Calculated properties

At the HSE06 level, Si incorporated on the Hf sublattice in ordered Hf<sub>0.5</sub>Zr<sub>0.5</sub>O<sub>2</sub> [Pc] (net magnetization 0 μB (q = 0), 1 μB (q = -1), metastable geometry for q = 0) shows an acceptor ionization energy (0/−1) of 4.83 eV and a (0/−1) acceptor level below the conduction band of 0.79 eV.
At the DD-r2SCAN level, Ge on Si's site next to S on O's site in alpha-quartz SiO2 [P3221] (in its lowest form at each charge) (remark: not checked against measurements) shows a (+1/0) donor level above the valence band of 3.00 eV, a pressure derivative of the (+1/0) level position above the valence-band maximum of 63 meV/GPa and a pressure dependence of the (+1/0) level depth below E<sub>C</sub>, d(E<sub>C</sub> − E<sub>T</sub>)/dP of 66 meV/GPa.
According to DD-r2SCAN, the vacancy–H complex (Va<sub>N</sub>–H<sub>i</sub>) in β-Si<sub>3</sub>N<sub>4</sub> (3-coordinate N site, mean N–Si bond length 1.73 Å, spin-only moments 1 μB (charge +1) and 0 μB (charge 0), charge 0 in a higher-lying local minimum) (remark: one charge is never the lowest (negative U)) has a (+1/0) donor level above the valence band of 2.45 eV and a donor ionization energy (+1/0) of 4.50 eV.
According to r2SCAN with HSE06 band edges, Mn incorporated on the Ta sublattice in orthorhombic Ta<sub>3</sub>N<sub>5</sub> (site 8f (6 × N, mean bond length 2.09 Å)) (remark: less sure for a partly filled d or f shell; this method missed its lab check) has a (+1/−1) transition level above the valence band of 0.34 eV and a (+1/−1) transition level below the conduction band of 1.93 eV.
At the r²SCAN level, a vacant Al site in theta-Al<sub>2</sub>O<sub>3</sub> (Al site, CN = 4 (O), d<sub>avg</sub> = 1.77 Å, M = 3 μB (q = 0), 2 μB (q = -1)) (remark: the spin is unsure; this method missed its lab check) shows an acceptor ionization energy (0/−1) of 0.46 eV and a (0/−1) acceptor level below the conduction band of 5.11 eV.
According to DD-RSH-CAM, K incorporated on the Zn sublattice in cubic ZnTe (remark: not converged with the cell's size; spin-orbit coupling matters here, and is left out; a charge may not be stable; this method missed its lab check) has a (+1/0) donor level above the valence band of 0.56 eV and a donor ionization energy (+1/0) of 2.25 eV.
At the r²SCAN level, the C–vacancy complex (C<sub>N</sub>–Va<sub>Al</sub>) in wurtzite AlN [P6<sub>3</sub>mc] (N↑ − N↓ equivalent to 1 μB at q = -1 and 0 μB at q = -2) (remark: one charge is never the lowest (negative U); this method missed its lab check) shows a (−1/−2) double acceptor level above the valence band of 1.91 eV and a (−1/−2) double acceptor level below the conduction band of 2.99 eV.
At the DD-RSH-CAM level, K in an interstitial position in 2H-MoTe<sub>2</sub> (remark: a lower state may be missing; a less sure level; this method missed its lab check) shows a (+1/0) donor level above the valence band of 1.00 eV and a donor ionization energy (+1/0) of 0.14 eV.
According to DD-RSH-CAM, Ag in an interstitial position in rhombohedral AlF<sub>3</sub> (remark: a lower state may be missing; less sure for a partly filled d or f shell; a charge may not be stable; the host's gap may be too wide; this method missed its lab check) has a (+1/0) donor level above the valence band of 12.80 eV and a donor ionization energy (+1/0) of 2.73 eV.
At the HSEsol level, P incorporated on the Se sublattice in zinc-blende ZnSe [F-43m] (most stable geometry for each charge state) (remark: not checked against measurements) shows an acceptor ionization energy (0/−1) of 0.31 eV, a pressure derivative of the (0/-1) level position above the valence-band maximum of -6 meV/GPa and a pressure dependence of the (0/-1) level depth below E<sub>C</sub>, d(E<sub>C</sub> − E<sub>T</sub>)/dP of 73 meV/GPa. Experimentally, ZnSe (F-43m) has a defect level above the valence band of 85 meV (for P, acceptor, shallower of two levels, approximate value).
At the DD-r2SCAN level, the La–H complex (La<sub>Hf</sub>–H<sub>i</sub>) in monoclinic HfO<sub>2</sub> (most stable geometry for each charge state) (remark: not checked against measurements) shows a (+1/0) donor level above the valence band of 0.96 eV, a pressure derivative of the (+1/0) level position above the valence-band maximum of 6 meV/GPa and a pressure dependence of the (+1/0) level depth below E<sub>C</sub>, d(E<sub>C</sub> − E<sub>T</sub>)/dP of 2 meV/GPa.
According to DD-RSH-CAM, Mn incorporated on the Mg sublattice in tetragonal MgF<sub>2</sub> (remark: less sure for a partly filled d or f shell; a charge may not be stable; the carriers may be the host's own; the host's gap may be too wide; this method missed its lab check) has a (+3/+2) triple donor level above the valence band of 3.04 eV and a (+3/+2) triple donor level below the conduction band of 11.18 eV.
At the r²SCAN level, a substitutional W atom in cubic diamond (C) (net magnetization 1 μB (q = -1), 0 μB (q = -2), metastable geometry for q = -1) (remark: this method missed its lab check) shows a (−1/−2) double acceptor level above the valence band of 2.82 eV and a (−1/−2) double acceptor level below the conduction band of 1.54 eV.
At the HISS level, the As–Sc complex (As<sub>Si</sub>–Sc<sub>Si</sub>) in 4H-SiC (Si(h) and Si(k) sites, total magnetization 1 μ_B (q = +1) and 0 μ_B (q = 0)) (remark: this method missed its lab check) shows a (+1/0) donor level above the valence band of 0.43 eV and a donor ionization energy (+1/0) of 3.25 eV.
At the r²SCAN level, the Al–Al complex (Al<sub>Zr</sub>–Al<sub>Zr</sub>) in baddeleyite (ZrO<sub>2</sub>) (most stable geometry for each charge state) (remark: its two charges lie on unlike sites or axes; not checked against measurements) shows a (0/−2) transition level above the valence band of 1.04 eV, a pressure derivative of the (0/-2) level position above the valence-band maximum of 16 meV/GPa and a pressure dependence of the (0/-2) level depth below E<sub>C</sub>, d(E<sub>C</sub> − E<sub>T</sub>)/dP of -16 meV/GPa.
According to r2SCAN+rVV10 with HSE06 band edges, Zr on Mg's site in MgZnSe2 [P-4m2] (an ordered alloy) (remark: less sure for a partly filled d or f shell; the host's gap may be too narrow) has a (+2/+1) double donor level above the valence band of 1.60 eV, a (+2/+1) double donor level below the conduction band of 1.35 eV, a (+1/0) donor level above the valence band of 2.58 eV and a donor ionization energy (+1/0) of 0.36 eV.
At the r2SCAN with HSE06 band edges level, Nb incorporated on the Li sublattice in LiNbO3-type LiTaO<sub>3</sub> (remark: less sure for a partly filled d or f shell; a charge may not be stable; the host's gap is unsure) shows a (+3/+2) triple donor level above the valence band of 4.21 eV, a (+3/+2) triple donor level below the conduction band of 1.23 eV, a (+2/+1) double donor level above the valence band of 4.31 eV, a (+2/+1) double donor level below the conduction band of 1.12 eV, a (+1/0) donor level above the valence band of 4.46 eV and a donor ionization energy (+1/0) of 0.98 eV.
At the r2SCAN+rVV10 with HSE06 band edges + a hydrogenic model with r2SCAN's band mass level, Li in an interstitial position in zinc-blende InSb [F-43m] (remark: an unsure finite-size correction; a lower state may be missing; spin-orbit coupling matters here, and is left out; this method missed its lab check) shows a (+1/0) donor level above the valence band of 0.36 eV and a donor ionization energy (+1/0) of 0.00 eV.
At the G₀W₀@r2SCAN + r2SCAN+rVV10 relaxation energies level, W in an interstitial position in stibnite Sb<sub>2</sub>S<sub>3</sub> [Pnma] (remark: a lower state may be missing; spin-orbit coupling matters here, and is left out; less sure for a partly filled d or f shell; not converged with the cell's size; not checked against measurements) shows an acceptor ionization energy (0/−1) of 1.55 eV and a (−1/−4) transition level above the valence band of 1.56 eV.
According to HSE06, Sc incorporated on the Ti sublattice in anatase TiO<sub>2</sub> [I4<sub>1</sub>/amd] (N↑ − N↓ equivalent to 1 μB at q = 0 and 0 μB at q = -1) (remark: the same atoms are lower as another defect; the host itself traps this carrier about as well) has an acceptor ionization energy (0/−1) of 0.79 eV and a (0/−1) acceptor level below the conduction band of 2.89 eV.
According to HSE06, N incorporated on the O sublattice in antiferroelectric PbZrO<sub>3</sub> (4f site, 2 × Zr at mean 2.05 Å) (remark: an unsure finite-size correction; the host's gap is unsure; not checked against measurements) has a (+5/+2) transition level above the valence band of 1.22 eV and a (+5/+2) transition level below the conduction band of 2.71 eV.
According to rev-vdW-DF2, As adsorbed on free-standing single-layer 2H-WSe<sub>2</sub> (remark: the same atoms are lower as another defect; such values missed their lab check) has a (+1/0) donor level above the valence band of 0.12 eV, a donor ionization energy (+1/0) of 1.47 eV, a (+1/0) transition level referenced to vacuum of -5.19 eV, an acceptor ionization energy (0/−1) of 1.23 eV, a (0/−1) acceptor level below the conduction band of 0.37 eV and a (0/-1) transition level referenced to vacuum of -4.08 eV.
According to r2SCAN+rVV10 on r2SCAN geometries, interstitial Co in densified vitreous SiO<sub>2</sub> (averaged over the lowest-energy site in each cell) (remark: not checked against measurements; the glass is a bond-switching model; charge or spin leaves the guest in some cells; inside a band) has a (+3/+2) triple donor level above the valence band of -0.99 eV.
At the DD-r2SCAN level, the As–Li complex (As<sub>N</sub>–Li<sub>i</sub>) in hexagonal GaN (most stable geometry for each charge state) (remark: the pair may not be bound; not checked against measurements) shows a (+2/+1) double donor level above the valence band of 0.24 eV, a pressure derivative of the (+2/+1) level position above the valence-band maximum of -3 meV/GPa and a pressure dependence of the (+2/+1) level depth below E<sub>C</sub>, d(E<sub>C</sub> − E<sub>T</sub>)/dP of 40 meV/GPa.
According to HSE06, La incorporated on the C sublattice in Si<sub>2</sub>CN<sub>4</sub> [Aea2] (remark: less sure for a partly filled d or f shell; the host's gap may be too narrow; not checked against measurements) has an acceptor ionization energy (0/−1) of 2.47 eV and a (0/−1) acceptor level below the conduction band of 3.32 eV.
At the DD-RSH-CAM + a hydrogenic model with r2SCAN's band mass level, K on Pb's site in galena (PbS) [Fm-3m] (remark: spin-orbit coupling matters here, and is left out; this method missed its lab check) shows an acceptor ionization energy (0/−1) of 0.00 eV and a (0/−1) acceptor level below the conduction band of 0.59 eV.
At the HSE06 level, the N–H complex (N<sub>O</sub>–H<sub>i</sub>) in InGaZnO<sub>4</sub> [P2/m] (ordered-cation cell, O site, neighbours 2 Ga + 2 Zn, d<sub>avg</sub> = 2.03 Å, M = 1 μB (q = +1), M = 0 μB (q = 0), metastable at q = 0) (remark: one charge is never the lowest (negative U); the pair isn't bound at some charges) shows a (+1/0) donor level above the valence band of 1.39 eV and a donor ionization energy (+1/0) of 1.63 eV.
At the G₀W₀@r2SCAN + r2SCAN+rVV10 relaxation energies level, Rh incorporated on the In sublattice in ordered In<sub>0.75</sub>Al<sub>0.25</sub>As [P-43m] (atomically ordered alloy) (remark: spin-orbit coupling matters here, and is left out; less sure for a partly filled d or f shell; a charge may not be stable; not converged with the cell's size; not checked against measurements) shows a (+2/+1) double donor level above the valence band of 0.15 eV.
According to DD-r2SCAN, Sr incorporated on the Ga sublattice in β-Ga<sub>2</sub>O<sub>3</sub> (Ga site, CN = 6 (O), d<sub>avg</sub> = 2.00 Å, M = 1 μB (q = 0), 0 μB (q = -1)) (remark: the same atoms are lower as another defect) has an acceptor ionization energy (0/−1) of 1.63 eV and a (0/−1) acceptor level below the conduction band of 3.91 eV.
At the r2SCAN+rVV10 level, B_int inside the layer in free-standing InSe monolayer (remark: the same atoms are lower as another defect; such values missed their lab check) shows a (+1/0) donor level above the valence band of 1.10 eV, a donor ionization energy (+1/0) of 0.97 eV, a (+1/0) transition level referenced to vacuum of -5.17 eV, an acceptor ionization energy (0/−1) of 1.61 eV, a (0/−1) acceptor level below the conduction band of 0.46 eV and a (0/-1) transition level referenced to vacuum of -4.66 eV.
According to DD-RSH-CAM, Si in an interstitial position in ordered In<sub>0.25</sub>Al<sub>0.75</sub>P [P-43m] (atomically ordered alloy) (remark: a lower state may be missing; the guest may have taken a host atom's site; this method missed its lab check) has a (+4/+2) transition level above the valence band of 0.70 eV, a (+4/+2) transition level below the conduction band of 1.84 eV, a (+2/0) transition level above the valence band of 1.36 eV and a (+2/0) transition level below the conduction band of 1.19 eV.
At the DD-RSH-CAM level, Cl in an interstitial position in ordered Ga<sub>0.75</sub>Al<sub>0.25</sub>P [P-43m] (atomically ordered alloy) (remark: a lower state may be missing; this method missed its lab check) shows a (+1/−1) transition level above the valence band of 1.47 eV and a (+1/−1) transition level below the conduction band of 0.90 eV.